{"formula": "initially bare diamond(100), with symmetric dimers (2×1), after adsorbing 1.0 O per nm²", "case": "1.01 nm² cell", "xc": "r2SCAN+rVV10", "remark": "from a provisional projection; r2SCAN+rVV10's magnetism here may be an artefact", "mean ICOHP of the intact back bonds to C before the modification (surface C bonded to 1 O of the added atoms) [eV]": -12.84, "mean ICOHP of the intact back bonds to C after the modification (surface C bonded to 1 O of the added atoms) [eV]": -10.59}